First-principles data

CdGe₂Na₂Se₆ [No. 9] by PBEsol -> formation energy per atom -0.57 eV per atom